DFT results

CdTe, doped with 10^17.3 cm⁻³ As, grown at 600 °C with anion share 0.1 by VASP (PBEsol with hybrid band edges) -> log10 of the holes per cm³ 16.69, acceptor level 0.0729 eV, log10 of the solubility per cm³ 18.39, supersaturation -0.293 eV